Computed values

r2SCAN+U gives popovite (Cu5O2(AsO4)2) an enthalpy of formation of -1.08 eV atom⁻¹.

r2SCAN meta-GGA gives a (110) slab of tetragonal calcium diazenide [I4/mmm] a surface energy per unit area of 0.47 J/m^2.

derived from AFQMC on cohesion (with the RPA's size correction) gives orthorhombic calcium magnesium silicide [Pnma] a correlation part of the cohesive energy of 1.31 eV atom⁻¹.

r2SCAN meta-GGA predicts that a (110) slab of monoclinic Ag2B2Se3S [C2] has a surface energy per unit area of 0.31 J/m^2.